| crystal | symmetry | functional | result |
|---|---|---|---|
| calcium monocarbide (CaC) | C2/m | hybrid DFT (HSE06) | calculated band gap Eg 0.00 eV |
| CuMn3Sn2S8 | R3m | DFT (r2SCAN) | Cu–S nearest-neighbor distance 2.28 Å; Mn–S nearest-neighbor distance 2.43 Å; Sn–S nearest-neighbor distance 2.44 Å |
| Rb2GdYSe4 | P-3m1 | r²SCAN+rVV10 | splitting between the top valence band and the next same-spin band 0.00 eV |
| Ni2PdPt | Cmmm | DFT (r2SCAN) | Ni 3d orbital occupancy per atom 8.7; Ni 3d-band center vs. EF (occupied states) -2.03 eV; Pd 4d orbital occupancy per atom 9.3; Pd 4d-band center vs. EF (occupied states) -3.23 eV; Pt 5d orbital occupancy per atom 9.0; Pt 5d-band center vs. EF (occupied states) -3.66 eV |
| (C6H10N2)Cl2 | P-1 | r²SCAN+rVV10 | Cl 3p orbital occupancy per atom 5.7; occupied Cl 3p band centre relative to the VBM -0.86 eV |
| Ce4MoO10 | R-3m | r²SCAN+U | site-resolved magnetic moment (Mo) 1.24 μ_B |
| CaFe6Ge6 | Immm | DFT (r2SCAN) | unscreened plasma frequency 1.76 eV; root-mean-square Fermi velocity 2.78 ×10⁵ m/s; ρ·λ 45.9 ×10⁻¹⁶ Ω m²; minimum plasma energy ħω_p 1.62 eV; max. plasma freq. 1.88 eV; product of resistivity and electron mean free path along the most favourable axis 43.3 ×10⁻¹⁶ Ω m² |
| BaAlSn | P63/mmc | DFT (r2SCAN) | average interband ε₂ between 800 and 2500 nm 11 |
| ScZrSe | Cmcm | DFT (r2SCAN) | single-crystal elastic constant C44 47.2 GPa; single-crystal elastic constant C55 32.3 GPa; single-crystal elastic constant C66 68.3 GPa |
| AgCuFeO4 | C2/m | r²SCAN+U shifted to the HSE06 gap | calculated E_onset − Eg 0.25 eV; direct absorption onset at α = 10 μm⁻¹ 1.40 eV; α at 589 nm (direct transitions only) 52 per μm; photovoltaic efficiency limit of a 0.5 μm film from direct optical transitions 23.8 % |
| PdSi2P3 | Imm2 | DFT (r2SCAN) | ε2^inter(0.5 eV) 0.16; ε2^inter(0.75 eV) 1.3; ε2^inter(1 eV) 4.2; ε2^inter(1.25 eV) 12; ε2^inter(1.5 eV) 12; ε2^inter(2 eV) 5.7 |
| PdAu2Sn4 | C2/m | DFT (r2SCAN) | ε2^inter(3 eV) 11; ε2^inter(5 eV) 4.1 |